| formula | space group | system | functional | remark | result | expt. |
|---|---|---|---|---|---|---|
| VNbS4 | Cmmm, orthorhombic | - | PBEsol | - | mean density of states in a window of roughly ±0.2 eV centred on E_F 0.645 states/eV per atom | - |
| Ga2AsBi | P-4m2 | - | PBEsol+D3(BJ) | - | mean density of states in a window of roughly ±0.2 eV centred on E_F 0.416 states/eV per atom | - |
| Heusler MnNi2Ge | Fm-3m, cubic | [001] axis strained uniaxially by +1.5% | PBE | - | mean density of states in a window of roughly ±0.2 eV centred on E_F 0.669 states/eV per atom; ⟨v_F⟩ 3.984 10⁵ m/s; spin polarization around the Fermi energy -25.68 %; largest on-site spin moment 3.267 μ_B | - |
| Zr2HfC3 | I4/mmm | - | PBE | - | mean density of states in a window of roughly ±0.2 eV centred on E_F 0.142 states/eV per atom; orientationally averaged unscreened plasma frequency 3.004 eV; intraband plasma frequency ω_p (E ∥ ab) 2.977 eV; Drude plasma energy ħω_p along the c axis 3.058 eV; product of resistivity and electron mean free path, averaged over directions 33.38 10⁻¹⁶ Ω m²; basal-plane resistivity scaling figure of merit (ρ_0λ) 34.13 10⁻¹⁶ Ω m² | - |
| Sr2Co2O5 | P4/mmm | no spin | PBEsol | - | mean density of states in a window of roughly ±0.2 eV centred on E_F 1.723 states/eV per atom | - |
| PtPdGeSi | Pmn21 | - | LDA | - | mean density of states in a window of roughly ±0.2 eV centred on E_F 0.247 states/eV per atom | - |
| TiCrCSi | R3m | at 6 GPa | rev-vdW-DF2 | - | mean density of states in a window of roughly ±0.2 eV centred on E_F 0.944 states/eV per atom; ⟨v_F⟩ 2.314 10⁵ m/s | - |
| body-centered cubic W | - | - | r2SCAN | - | mean density of states in a window of roughly ±0.2 eV centred on E_F 0.392 states/eV per atom; ⟨v_F⟩ 8.737 10⁵ m/s; polycrystalline shear modulus in the Voigt-Reuss-Hill approximation 159.0 GPa; VRH-averaged elastic modulus E 411.3 GPa; elastic stiffness c11 570.1 GPa; elastic stiffness c12 213.0 GPa | shear modulus = 151.4 GPa (single crystal, 298 K, same in all directions), Young's modulus = 400 GPa (wire), C11 = 502 GPa (single crystal, 298 K), C12 = 198 GPa (cubic, single crystal, 293 K) |
| TaSe4 | P4/mcc, tetragonal | - | WC | - | mean density of states in a window of roughly ±0.2 eV centred on E_F 0.254 states/eV per atom | - |
| Zr2Ta3C5 | C2/m, monoclinic | +1.5% isotropic strain within the (001) plane | PBEsol | - | mean density of states in a window of roughly ±0.2 eV centred on E_F 0.297 states/eV per atom; strain energy E_s 10.23 meV atom⁻¹; average in-plane stress (tensile positive) 9.277 GPa | - |
| L12 LaPb3 | Pm-3m, cubic | - | AM05 | - | mean density of states in a window of roughly ±0.2 eV centred on E_F 0.645 states/eV per atom | - |
| InSb | Immm, orthorhombic | -0.5% isotropic strain within the (100) plane | PBEsol | - | mean density of states in a window of roughly ±0.2 eV centred on E_F 0.394 states/eV per atom; ⟨v_F⟩ 12.51 10⁵ m/s; strain energy E_s 0.851 meV atom⁻¹; average in-plane stress (tensile positive) -0.623 GPa | - |
| Pb2SrIrO6 | Fm-3m | - | PBEsol | doubtful | mean density of states in a window of roughly ±0.2 eV centred on E_F 0.590 states/eV per atom | - |
| Pt3NiSi4 | Pm, monoclinic | +2% biaxial (010) strain at constant perpendicular cell length | LAK | - | mean density of states in a window of roughly ±0.2 eV centred on E_F 0.278 states/eV per atom | - |
| AuSn4 | Ccce, orthorhombic | - | PBE | - | mean density of states in a window of roughly ±0.2 eV centred on E_F 0.408 states/eV per atom | - |
| Mo | Im-3m, cubic | - | r²SCAN+rVV10 | - | mean density of states in a window of roughly ±0.2 eV centred on E_F 0.559 states/eV per atom; ⟨v_F⟩ 8.463 10⁵ m/s; polycrystalline shear modulus in the Voigt-Reuss-Hill approximation 131.2 GPa; VRH-averaged elastic modulus E 340.2 GPa; elastic stiffness c11 506.1 GPa; elastic stiffness c12 166.1 GPa | shear modulus = 119.64 GPa (polycrystal, 298 K), Young's modulus = 325 GPa (bcc, 298 K), C11 = 463.7 GPa (bcc, 298 K), C12 = 176 GPa (bcc) |
| Co3NiGeSi3 | R3 | +2% biaxial strain in the (0001) plane | revTPSS | - | mean density of states in a window of roughly ±0.2 eV centred on E_F 0.393 states/eV per atom | - |
| In2VCS | P-6m2, hexagonal | - | LDA | - | mean density of states in a window of roughly ±0.2 eV centred on E_F 0.637 states/eV per atom; largest on-site spin moment 0.000 μ_B | - |
| CuTiN2 | P63/mmc, hexagonal | - | revPBE | - | mean density of states in a window of roughly ±0.2 eV centred on E_F 0.713 states/eV per atom | - |
| Ga2NAs | R3m, rhombohedral | [1-100] axis strained uniaxially by +0.75% | PBEsol | - | mean density of states in a window of roughly ±0.2 eV centred on E_F 0.135 states/eV per atom | - |
| Fe2PtPd | Cmmm, orthorhombic | pressurized to 2 GPa | LDA | - | mean density of states in a window of roughly ±0.2 eV centred on E_F 0.665 states/eV per atom; ⟨v_F⟩ 4.284 10⁵ m/s; spin polarization around the Fermi energy -42.58 %; largest on-site spin moment 2.845 μ_B | - |
| cubic perovskite SrNbO3 | - | uniaxially strained by -1.5% along [110], zero transverse strain | PBE | doubtful | mean density of states in a window of roughly ±0.2 eV centred on E_F 0.246 states/eV per atom | - |
| hcp Au | P63/mmc, hexagonal | starting from hexagonal close packing | PBEsol | - | mean density of states in a window of roughly ±0.2 eV centred on E_F 0.298 states/eV per atom; ⟨v_F⟩ 12.91 10⁵ m/s | - |
| TiWCo4 | F-43m | -2% uniaxial strain along [110] | PBE | - | mean density of states in a window of roughly ±0.2 eV centred on E_F 1.586 states/eV per atom; spin polarization around the Fermi energy -16.70 %; largest on-site spin moment 0.458 μ_B; strain energy E_s 5.112 meV atom⁻¹; σ_uniaxial (tensile > 0) -6.649 GPa | - |
| Mo2N | R-3m, rhombohedral | - | TPSS | - | mean density of states in a window of roughly ±0.2 eV centred on E_F 0.560 states/eV per atom; ⟨v_F⟩ 4.011 10⁵ m/s | - |
| SnMoSSe3 | P3m1, trigonal | - | PBE+D3(BJ) | - | mean density of states in a window of roughly ±0.2 eV centred on E_F 0.350 states/eV per atom | - |
| Pt2Cu3 | P63/mmc, hexagonal | - | r²SCAN+SOC | - | mean density of states in a window of roughly ±0.2 eV centred on E_F 0.882 states/eV per atom | - |
| RuTiAl2 | Fm-3m, cubic | - | PBEsol | - | mean density of states in a window of roughly ±0.2 eV centred on E_F 0.981 states/eV per atom; ⟨v_F⟩ 2.544 10⁵ m/s; spin polarization around the Fermi energy 55.35 %; largest on-site spin moment 0.350 μ_B; orientationally averaged unscreened plasma frequency 4.267 eV; product of resistivity and electron mean free path, averaged over directions 9.766 10⁻¹⁶ Ω m² | - |
| NbMoO5 | Amm2 | - | PBEsol | - | mean density of states in a window of roughly ±0.2 eV centred on E_F 0.289 states/eV per atom; largest on-site spin moment 0.458 μ_B | - |
| FePdAsCl | Pmm2, orthorhombic | in the FeNiAsCl lattice | PBEsol | - | mean density of states in a window of roughly ±0.2 eV centred on E_F 0.633 states/eV per atom; ⟨v_F⟩ 2.691 10⁵ m/s; spin polarization around the Fermi energy -28.61 %; largest on-site spin moment 2.998 μ_B | - |
| TiTa3Nb2C3 | Cm, monoclinic | +1% isotropic strain within the (001) plane | PBEsol | - | mean density of states in a window of roughly ±0.2 eV centred on E_F 0.381 states/eV per atom; strain energy E_s 3.624 meV atom⁻¹; average in-plane stress (tensile positive) 4.293 GPa | - |
| Ba2BiTaO6 | P4/mmm, tetragonal | - | LDA | - | mean density of states in a window of roughly ±0.2 eV centred on E_F 0.083 states/eV per atom | - |